Calculated properties

MgZn2SSe2 [P3m1], (11-20) surface plane, film 6.0 angstroms in thickness by r2SCAN -> ionization energy 6.08 eV
GaAl2PSb2 [Cm], (010) surface, 8.4 Å film by HSE06 -> ionization energy 5.44 eV